SnHg₃Se₂Br₆ [C2/m, #12]; MS1 (remark: doubtful: it includes the strain energy of another functional's geometry); E_f -0.54 eV atom⁻¹
GaAuSe₂ [P-4m2, #115]; PBEsol; E_f -0.26 eV atom⁻¹
Cu₂Mg₂Ba₃Sb₄ [P-3m1, #164]; r²SCAN; E_f -0.89 eV atom⁻¹
Cd₄AuPt₃ [P4/mmm, #123]; r²SCAN; E_f -0.33 eV atom⁻¹
PbZr₂P [P6₃/mmc, #194]; N12; E_f -0.96 eV atom⁻¹
ordered Si₀.₁Ge₀.₉ [I-4m2, #119]; mBEEF (remark: doubtful: it includes the strain energy of another functional's geometry); E_f 0.01 eV atom⁻¹
CrHf₄CN₄ [I4mm, #107]; r²SCAN (remark: doubtful: it includes the strain energy of another functional's geometry); E_f -1.62 eV atom⁻¹
GaCrF₆ [R-3, #148]; PBEsol; E_f -2.62 eV atom⁻¹
Co₂Ir [P-3m1, #164]; PBEsol; E_f 0.07 eV atom⁻¹
SnPdTa₆ [P3, #143]; r²SCAN; E_f -0.08 eV atom⁻¹
CuAg₂Co₂ [I4mm, #107]; PBEsol; E_f 0.17 eV atom⁻¹
TiPt2Se3Te3 [P31m]; rev-vdW-DF2; E_f -0.48 eV atom⁻¹